Calculations on C_i–Au_Si in c-silicon (charge 0, spin 3/2, about Cs symmetry, nucleus: Si with 3 Si at 2.38 to 2.39 Å and 1 Au at 2.53 Å, 5.66 Å from the atom with the most spin) with DD-PBE0 on HSE06 geometries (remark: a state with opposed spins is lower; the ground state is unsure; rough, as it's sensitive to the k-mesh; the isotropic part lacks core polarization) yield a Fermi-contact hyperfine coupling a for silicon-29 of -11.0 MHz and an anisotropic HF interaction constant b for ²⁹Si (defined by A∥ = a + 2b) of -2.17 MHz. With r2SCAN on HSE06 geometries, we obtain for F_O–C_Si in alpha-quartz silica (#154) (charge 0, spin 1/2, about C1 symmetry, nucleus: Si with 4 O at 1.61 to 1.64 Å, 2.66 Å from the atom with the most spin) (remark: the isotropic part lacks core polarization) a Fermi-contact hyperfine coupling a for silicon-29 of -5.79 MHz and an anisotropic HF interaction constant b for ²⁹Si (defined by A∥ = a + 2b) of -1.57 MHz. Calculations on V_C–F_C in 4H-silicon carbide (4H polytype, charge 0, spin 1/2, on the quasi-cubic site of C and the quasi-cubic site of C, about C1 symmetry, nucleus: Si with 4 C at 1.88 to 1.92 Å, 3.11 Å from the atom with the most spin) with DD-PBE0 on HSE06 geometries (remark: the isotropic part lacks core polarization) yield a Fermi-contact hyperfine coupling a for silicon-29 of -59.7 MHz and an anisotropic HF interaction constant b for ²⁹Si (defined by A∥ = a + 2b) of -1.57 MHz. Calculations on C_Si–C_Si in β-silicon nitride (#176) (charge +1, spin 1/2, about Cs symmetry, nucleus: Si with 4 N at 1.71 to 1.77 Å, 3.95 Å from the atom with the most spin, mean of 2 alike) with HSE06 hybrid DFT (remark: the isotropic part lacks core polarization) yield a Fermi-contact hyperfine coupling a for silicon-29 of -3.22 MHz and an anisotropic HF interaction constant b for ²⁹Si (defined by A∥ = a + 2b) of -0.77 MHz.